| Compound | Symmetry | Functional | Result |
|---|---|---|---|
| tetragonal Ba₂GdO₄ | I4/mmm | DFT-r2SCAN | electronic density of states at the Fermi level N(E_F) 0.65 per eV per atom |
| orthorhombic C₅H₉N₃ | P2₁2₁2₁ | r2SCAN+rVV10 shifted to the HSE06 gap | refractive index at 589 nm for light polarized along a 1.73; b-axis refractive index at 589 nm 1.68; refractive index at 589 nm for light polarized along c 1.80 |
| BaPd9Ge2 | I41/amd | DFT-r2SCAN | real dielectric function ε_1(633 nm) -5.3; imaginary dielectric function ε_2(633 nm) 23 |
| tetragonal Ag₄Mg₃Zr | P4/mmm | DFT-r2SCAN | E_f -0.16 eV per atom |
| hexagonal AgBi₂Rb₅ | P6₃/mmc | r2SCAN+rVV10 | Rb 4p orbital occupancy per atom 6.0; centroid of the occupied Rb 4p PDOS (E_VBM = 0) -12.37 eV; Ag 4d orbital occupancy per atom 9.9; centroid of the occupied Ag 4d PDOS (E_VBM = 0) -4.06 eV; Bi 6s orbital occupancy per atom 1.8; centroid of the occupied Bi 6s PDOS (E_VBM = 0) -9.49 eV |
| orthorhombic AuInPt₂ | Pmmm | DFT-r2SCAN | unscreened plasma energy of the conduction electrons 6.34 eV; lowest bare plasma energy over all polarisations 5.18 eV; quasi-static Q_LSPR (−ε_1/ε_2) at 633 nm 0.29; α_s (opaque sample) 37 %; fraction of daylight transmitted by a 10-nm-thick film 28 %; energy width ΔE of the hyperbolic window 0.00 eV |
| hexagonal AsBaHSr | P6₃mc | r2SCAN+rVV10 | density of states effective mass for electrons 6.4 m_e; 300 K effective density of conduction-band states N_C 4e+20 cm⁻³; splitting between the lowest and second-lowest conduction bands 0.00 eV; effective mass of a hole (m*_h) 2.3 m_e; density-of-states mass m_d* for holes 7.6 m_e; effective DOS N_v (T = 300 K) 5.3e+20 cm⁻³ |
| hexagonal Ni₃ScSi₂ | P6/mmm | DFT-r2SCAN | ω_p 4.52 eV; rms band velocity at the Fermi level 4.05 ×10⁵ m/s; ρ_0λ product 11.7 ×10⁻¹⁶ Ω m²; plasma frequency along the direction where it is lowest 3.25 eV; ħω_p (max) 6.34 eV; best-axis ρλ 7.23 ×10⁻¹⁶ Ω m² |